Calculated properties

crystal & symmetry & functional & remark & ω$_{max}$(Γ) [cm^-1] \\
\hline
lead titanium zirconium oxide (PbTi$_2$ZrO$_6$) & P4/mmm & SevenNet-0 (machine-learned potential) & without LO-TO splitting & 744 \\